crystal	symmetry	system	method	remark	result
Cd<sub>7</sub>BiSe<sub>8</sub>	P-4m2, no. 115	widely separated impurity pair	r2SCAN	-	calculated width of the largest electronic gap close to E<sub>F</sub> 1.166 eV; calculated highest occupied to lowest unoccupied eigenvalue gap 0.000 eV
Cs<sub>4</sub>Sn<sub>3</sub>PbBr<sub>12</sub>	I4/m, no. 87	-	PBEsol	-	calculated band gap 0.69 eV
SrGe2	R-3m	-	PET-OMAD-S (machine-learned potential)	-	elastic constant C<sub>44</sub> 40.89 GPa; ν<sub>VRH</sub> 0.207; speed of sound (longitudinal, polycrystalline) 4.244 km/s; speed of sound (shear waves, polycrystal) 2.578 km/s; Θ<sub>D</sub> (elastic) 288.9 K
HfZrAsP	P-6m2, no. 187	Se on the P site, substituted fraction x = 1/8	SG4	-	density of states within about 0.4 eV of the Fermi energy 0.290 states/eV per atom
CdHg2Se2Te	Cmc21	(110) surface, 13.2 Å film	HSE06	doubtful: it includes the strain energy of another functional's geometry	surface energy σ 0.16 J/m²
InAlTe<sub>3</sub>	P2<sub>1</sub>/c, no. 14	-	mBEEF	-	direction-averaged hole mass m<sub>h</sub> (harmonic mean) 0.718 m₀
AgSbSe (010)	Pnma, no. 62	10.7 Å thin film	LDA	doubtful: it includes the strain energy of another functional's geometry	surface energy σ 0.48 J/m²
Hf<sub>5</sub>Si<sub>3</sub>	P6<sub>3</sub>/mcm, no. 193	Au on the Hf site (8-fold site), substituted fraction x = 1/20	HSE06	-	density of states within about 0.4 eV of the Fermi energy 0.392 states/eV per atom
Co4Cu	R-3m	-	N12	-	net magnetization 1.21 μB per atom
In4HgTe3	P2/c	-	r2SCAN	-	unit cell dimension a 7.640 Å; lattice parameter b 8.779 Å; c-axis length 7.595 Å
TiIrCoAl	F-43m	Mn substituting for Ir, 1 in 8	r²SCAN+rVV10	doubtful: it includes the strain energy of another functional's geometry	substitutional energy 2.03 eV
CdHgZnTe<sub>3</sub> (11-20)	P3m1, no. 156	9.0 Å thin film	HSE06@PBE	-	calculated band gap 1.85 eV
Ba<sub>2</sub>Ta<sub>2</sub>O<sub>7</sub> (110)	C2/m, no. 12	12.4 Å thin film	r2SCAN	-	surface energy σ 0.49 J/m²
Fe2ZnAl	I-4m2	(100) surface, 5.4 Å film	vdW-DF2	-	density of states within about 0.2 eV of the Fermi energy 0.725 states/eV per atom; maximum spin magnetic moment on a single atom 2.553 μ_B
ordered Ge<sub>2.5</sub>Si<sub>1.5</sub>C	Imm2, no. 44	-	PET-OMAD-S (machine-learned potential)	-	wavenumber of the lowest-lying optical phonon at the Brillouin zone centre (negative if imaginary) 54.84 1/cm
fcc Cu	-	Ga substitutional, substituted fraction x = 1/27	PET-OMat-S (machine-learned potential)	-	substitutional energy -0.42 eV
BaCu2GeSe4	P3121	Pb substituting for Cu, 1 in 6	SCAN	doubtful: it includes the strain energy of another functional's geometry	substitutional energy 0.83 eV
LaZnAsN (11-20)	P6<sub>3</sub>mc, no. 186	4.0 Å thin film	LDA	-	E<sub>vac</sub> − E<sub>F</sub> 4.09 eV
Sr2Pd4Zn3Al	P-4m2	-	r2SCAN	-	unit cell dimension a 4.329 Å; c-axis length 10.50 Å
Li<sub>3</sub>IrO<sub>4</sub>	P-1, no. 2	-	r2SCAN	-	maximum spin magnetic moment on a single atom 0.908 μ_B
W2RhAl5	P4/mmm	neutral Al vacancy (next to 6 Al, 2 Rh and 4 W), 32-atom cell, from the pure elements	PBEsol	doubtful	defect formation enthalpy ΔH<sub>f</sub> 2.20 eV
TiNbNi (010)	Ima2, no. 46	12.1 Å thin film	HSE06	doubtful: it includes the strain energy of another functional's geometry	surface energy σ 2.38 J/m²
ZrAg<sub>4</sub> (001)	Immm, no. 71	21.8 Å thin film	vdW-DF-cx	-	density of states within about 0.2 eV of the Fermi energy 0.466 states/eV per atom
B-Nb<sub>2</sub>O<sub>5</sub>	C2/c, no. 15	Zn on the Nb site, substituted fraction x = 1/8	r²SCAN50	-	calculated highest occupied to lowest unoccupied eigenvalue gap 5.224 eV; net spin magnetic moment per cell 3 μ_B; maximum spin magnetic moment on a single atom 1.174 μ_B
MgHfPtZn	F-43m, no. 216	neutral Hf-on-Pt antisite defect, 32-atom simulation cell	HSE06	-	density of states within about 0.4 eV of the Fermi energy 0.489 states/eV per atom
Hf<sub>4</sub>Zr<sub>2</sub>CN<sub>5</sub> (010)	C2/m, no. 12	14.5 Å thin film	PET-OMat-S (machine-learned potential)	-	surface energy σ 2.30 J/m²
Y<sub>4</sub>Zn<sub>3</sub>Al	Pmmm, no. 47	Hf on the Y site (next to 2 Al and 6 Zn), substituted fraction x = 1/16	HSE06	-	substitutional energy 0.80 eV
ScPdIn2	Cmcm	-	PBEsol+DMFT	-	largest paramagnetic-state d-shell local moment at long times 0.015 μ_B; highest instantaneous on-site magnetic moment of the d electrons 0.709 μ_B; mass enhancement factor 1.003
Nb<sub>2</sub>Ni<sub>3</sub>Si Laves phase (10-10)	-	12.5 Å thin film	HSE06	doubtful: it includes the strain energy of another functional's geometry	surface energy σ 2.45 J/m²
Mo<sub>2</sub>Zn	-	film, in (10-10) orientation,, thickness ≈ 12 Å, indexed as {211} in the underlying cubic cell, W substituted for the outermost Mo	MGGAC	-	density of states within about 0.2 eV of the Fermi energy 0.726 states/eV per atom
V<sub>6</sub>RhPd	Pm-3, no. 200	-	PBEsol	-	density of states within about 0.4 eV of the Fermi energy 1.157 states/eV per atom
CaRh3O4	Pm-3n	neutral Rh vacancy, 32-atom cell	TM	doubtful: the average over energy may be far from the value at the Fermi level itself, and can even change the other way	density of states within about 0.4 eV of the Fermi energy 0.785 states/eV per atom